DFT results

Q: What does r2SCAN give for hexagonal sodium niobium sulfide NaNbS2 (P63/mmc, #194)?
A: The ΔHf is -1.4 eV per atom.

Task: estimate the HSE06 result for trigonal intermetallic SrMg2Bi2 (P-3m1, #164).
Answer: calculated bandgap energy 1.1 eV

Q: What does r2SCAN give for Ba4CaTi5O15 (P4/mmm)?
A: The density is 5.69 g/cm^3, the energy relative to competing phases is 22 meV per atom and the E_coh is 6.44 eV per atom.

Q: What does r2SCAN+rVV10 give for the (10-12) surface plane of hexagonal hafnium selenide HfSe (P-6m2, #187)?
A: The surface energy σ is 1.7 J/m^2.

Q: What does HSE06+D3 give for orthorhombic NbI2Br2 (Immm, #71)?
A: The calculated smallest direct gap is 1.70 eV, the density is 5.46 g/cm^3 and the energy relative to competing phases is -22 meV per atom.

Task: estimate the r2SCAN result for the (210) surface of HfW (Pm-3m).
Answer: surface energy σ 2.3 J/m^2

Task: estimate the r2SCAN+rVV10 result for monoclinic GaMg2PN4 (Pc, #7).
Answer: magnetization M 0.0 Bohr magnetons per atom

Q: What does HSE06 give for elpasolite ScNaK2F6?
A: The calculated bandgap energy is 9.3 eV.

Task: estimate the Boltzmann equation in r2SCAN result for rhombohedral manganese chromium selenide Mn3CrSe6 (R-3, #148) (temperature: 300).
Answer: r2SCAN average phonon linewidth-to-frequency ratio at 300 K 2.6 % and wave-like tunneling fraction of the lattice thermal conductivity at 300 K calculated with r2SCAN 9.18 %

Q: What does r2SCAN+rVV10 give for the (10-10) surface plane of hexagonal SrSHI (P63mc, #186)?
A: The surface energy σ is 0.3 J/m^2.

Task: estimate the the Boltzmann equation for a metal (on r2SCAN's electron-phonon coupling, with PBEsol's spin-orbit correction) result for orthorhombic tantalum vanadium phosphide TaVP (Pnma, #62).
Answer: 300 K mean free path of conduction electrons 3.3 nm, phonon-limited electrical resistivity at 300 K 38.84 μΩ·cm, electrical resistivity of a square nanowire 8 nm wide at 300 K (r2SCAN, with any SOC correction) 38.3 μΩ·cm, τ_Drude (300 K, r2SCAN, SOC-corrected where applicable) 7.3 fs, resistivity along the most resistive direction divided by that along the least resistive (r²SCAN, any spin-orbit correction included) 1.63 and minimum over directions of the phonon-limited resistivity ρ at 300 K (r2SCAN, with SOC correction if any) 28.88 μΩ·cm

Task: estimate the r2SCAN+rVV10 result for rhombohedral CdMgTeSe (R3m, #160).
Answer: aa component of the lattice thermal conductivity tensor at 300 K (BTE with r2SCAN force constants) 7.02 W/(m·K), lattice thermal conductivity along the b axis at 300 K (BTE, r2SCAN) 7.02 W/(m·K), c-axis lattice thermal conductivity at 300 K from the Boltzmann transport equation with r2SCAN 5.61 W/(m·K), κ-weighted median phonon MFP (r2SCAN, BTE, 300 K) 48.5 nm, average lattice thermal conductivity κL at 300 K without isotope scattering (Boltzmann transport equation, r2SCAN) 6.74 W/(m·K) and four-phonon scattering rate of heat-carrying phonons normalized to their total rate at 300 K (Boltzmann equation, r2SCAN functional) 24.0 %

Task: estimate the AMSET without the carriers' screening of phonons (r2SCAN's bands fitted to HSE06's, with spin-orbit coupling) result for monoclinic CdCu2SiSe2S2 (C2, #5).
Answer: relative contribution of polar optical phonons to electron scattering in the pure crystal at 600 K 94 %, best-to-worst-axis S²σ ratio at 600 K from AMSET, at the electron concentration that maximizes the best-axis S²σ 1.2, (S²σ)_max along the best-performing axis (n-type, T = 600 K, AMSET) 5.5 μW/(cm K²), n-type electrical conductivity from AMSET at a carrier density of 10¹⁹ cm⁻³ and T = 600 K 144 S/cm and AMSET-calculated mobility at 600 K for an electron concentration of 10¹⁹ cm⁻³ 90 cm²/Vs

Q: What does r2SCAN give for Ag2TeO3 (P21/c)?
A: The ΔHf is -0.6 eV per atom.

Q: What does phonons alone in r2SCAN, at 300 K give for hexagonal intermetallic Ca2RuGa3 (P63/mmc, #194)?
A: The electron λ_mfp (300 K, r2SCAN, any SOC correction applied) is 3.5 nm and the resistivity due to phonon scattering at 300 K, calculated with the r2SCAN functional and any correction for spin-orbit interaction is 60.82 μΩ·cm.

Q: What does r2SCAN give for orthorhombic KYTe2O6 (Pnma, #62)?
A: The shear modulus μ is 22 GPa and the elastic modulus (E) is 53 GPa.

Task: estimate the QSGW result for tetragonal In2GeTe (I-42d, #122).
Answer: calculated bandgap energy 0.6 eV

Task: estimate the phonons alone in PBEsol, at 300 K result for alpha-Ta2C.
Answer: 300 K mean free path of conduction electrons 17.6 nm

Q: What does r2SCAN give for tetragonal lanthanum palladium copper silicide LaPdCuSi2 (I-4m2, #119)?
A: The magnetization M is 0.0 Bohr magnetons per atom.

Q: What does r2SCAN give for the (211) surface plane of cubic lanthanum platinum oxide La2Pt2O7 (Fd-3m, #227)?
A: The surface energy σ is 1.6 J/m^2.

Task: estimate the r2SCAN+U with independent particles and HSE06's gap, at long wavelengths result for rhombohedral magnesium nickel oxide MgNi4O8 (R-3m, #166) (gap: HSE06, wavelength: 589, thickness: 500).
Answer: static refractive index in the independent-particle approximation 2.567 and zero-frequency birefringence at the independent-particle level 0.438

Task: estimate the r2SCAN result for the (21-31) surface of Lu3Al (P63/mmc).
Answer: surface energy σ 1.3 J/m^2

Task: estimate the r2SCAN result for the (100) surface plane of tetragonal thulium cadmium germanide Tm2CdGe2 (P4/mbm, #127).
Answer: electron work function 4.1 eV

Task: estimate the Boltzmann equation in r2SCAN+rVV10 result for tetragonal SnGa4Sb2Te (I-4, #82) (temperature: 300).
Answer: average lattice thermal conductivity at 300 K from the Boltzmann transport equation with r2SCAN 12.99 W/(m·K), lattice contribution to the thermal conductivity along the least conducting axis at 300 K, calculated by solving the BTE with the r²SCAN functional 12.31 W/(m·K), highest-to-lowest directional ratio of lattice thermal conductivity κl at 300 K obtained by solving the BTE with r2SCAN force constants 1.08, r2SCAN Boltzmann-equation mean phonon linewidth relative to frequency at 300 K 0.78 % and off-diagonal share of the lattice thermal conductivity at 300 K from r2SCAN Boltzmann transport 1.11 %